DFT (r2SCAN) gives ThBaTe<sub>4</sub> [C2/m, #12] a DOS within ~0.4 eV of E<sub>F</sub> of 0.119 states/eV per atom.